a TlBeCl3(110) slab in C2/m, no. 12 (thickness t = 6.8 Å) was studied in r2SCAN meta-GGA, where its calculated E_gap equals 5.06 eV.